BP (F-43m) with 6.25% of the P atoms replaced by Ge (2.7×10²¹ cm⁻³), neutral dopants in a periodic supercell, undoped r2SCAN lattice parameters, without SOC | DFT-r2SCAN (remark: not checked against measurements) | Fermi level below the valence band edge (undoped host with as many holes in rigid bands): 0.552 eV | density of states at the Fermi level (undoped host with as many holes in rigid bands): 7.8e+21 per eV per cm³
GaAlAs2 (P-4m2) containing 1.4×10²¹ Si atoms/cm³ in place of 6.25% of the As atoms, chemically ordered alloy, periodic neutral impurities, r2SCAN lattice of the undoped host, spin-orbit coupling neglected | TASK on r2SCAN geometries (remark: not checked against measurements) | Fermi level below the valence band edge (undoped host with as many holes in rigid bands): 0.296 eV | density of states at the Fermi level (undoped host with as many holes in rigid bands): 7.4e+21 per eV per cm³
SiGe (F-43m) with 6.25% of the Si atoms replaced by Be (1.5×10²¹ cm⁻³), chemically ordered alloy, periodic neutral impurities, r2SCAN lattice of the undoped host, spin-orbit coupling neglected | TASK on r2SCAN geometries (remark: not checked against measurements; the Fermi level is uncertain) | Fermi level below the valence band edge: 0.776 eV | Fermi level below the conduction band edge: 1.751 eV
2H-phase WSe2 (P63/mmc) with 2.08% Sb-for-Se substitution (dopant concentration 6.7×10²⁰ cm⁻³), non-SOC calculation, bulk layered phase, ordered array of charge-neutral dopants, undoped lattice constants from r2SCAN+rVV10 | HSE06 on r2SCAN+rVV10 geometries (remark: not checked against measurements) | Fermi level below the valence band edge (undoped host with as many holes in rigid bands): 0.295 eV | density of states at the Fermi level (undoped host with as many holes in rigid bands): 5.2e+21 per eV per cm³
SiGe (F-43m) with 6.25% of the Ge atoms replaced by Zn (1.5×10²¹ cm⁻³), chemically ordered alloy, periodic neutral impurities, r2SCAN lattice of the undoped host, spin-orbit coupling neglected | TASK on r2SCAN geometries (remark: not checked against measurements) | Fermi level below the valence band edge (undoped host with as many holes in jellium): 0.739 eV
AlSb (F-43m) with 6.25% of the Sb atoms replaced by Ge (1.1×10²¹ cm⁻³), ordered neutral dopants, r2SCAN+rVV10 lattice parameters of the pristine host, spin-orbit coupling neglected | HSE06 on r2SCAN geometries (remark: not checked against measurements) | Fermi level below the valence band edge (undoped host with as many holes in jellium): 0.280 eV
2H-phase MoTe2 (P63/mmc) with 1% As-for-Te substitution (dopant concentration 2.6×10²⁰ cm⁻³), non-SOC calculation, bulk layered phase, ordered array of charge-neutral dopants, undoped lattice constants from r2SCAN+rVV10 | LAK on r2SCAN+rVV10 geometries (remark: not checked against measurements) | Fermi level below the valence band edge (undoped host with as many holes in rigid bands): 0.081 eV | density of states at the Fermi level (undoped host with as many holes in rigid bands): 5.9e+21 per eV per cm³
GaP (F-43m) with 6.25% of the Ga atoms replaced by Be (1.5×10²¹ cm⁻³), neutral dopants in a periodic supercell, undoped r2SCAN lattice parameters, without SOC | TASK on r2SCAN geometries (remark: not checked against measurements) | Fermi level below the valence band edge (undoped host with as many holes in rigid bands): 0.356 eV | density of states at the Fermi level (undoped host with as many holes in rigid bands): 6.9e+21 per eV per cm³
F-43m GaSb host with mercury incorporated at 3.12% of the gallium lattice positions (5.5×10²⁰ cm⁻³), ordered neutral dopants, r2SCAN+rVV10 lattice parameters of the pristine host, spin-orbit coupling neglected | LAK on r2SCAN geometries (remark: not checked against measurements) | Fermi level below the valence band edge: 0.241 eV | Fermi level below the conduction band edge: 0.919 eV
2H-MoSe2 (P63/mmc) with P on 1% of the Se sites (3.2×10²⁰ cm⁻³), bulk layered crystal, periodic array of neutral dopants, at the undoped r2SCAN+rVV10 lattice, no spin-orbit coupling | TASK on r2SCAN+rVV10 geometries (remark: not checked against measurements) | Fermi level below the valence band edge (undoped host with as many holes in rigid bands): 0.190 eV | density of states at the Fermi level (undoped host with as many holes in rigid bands): 2.6e+21 per eV per cm³
F-43m ZnSe host with sodium incorporated at 3.12% of the zinc lattice positions (6.9×10²⁰ cm⁻³), neutral dopants in a periodic supercell, undoped r2SCAN lattice parameters, without SOC | HSE06 on r2SCAN geometries (remark: not checked against measurements) | Fermi level below the valence band edge (undoped host with as many holes in rigid bands): 0.147 eV | density of states at the Fermi level (undoped host with as many holes in rigid bands): 7.1e+21 per eV per cm³
Si3Ge (P-4m2) with Tl on 2.08% of the Si sites (7.5×10²⁰ cm⁻³), ordered alloy, periodic array of neutral dopants, site beside 2 Si and 2 Ge, at the undoped r2SCAN lattice, site symmetry mm2, no spin-orbit coupling | DFT-r2SCAN (remark: not checked against measurements; another form is close in energy, and other methods may prefer it) | Fermi level below the valence band edge (undoped host with as many holes in rigid bands): 0.285 eV | density of states at the Fermi level (undoped host with as many holes in rigid bands): 4.4e+21 per eV per cm³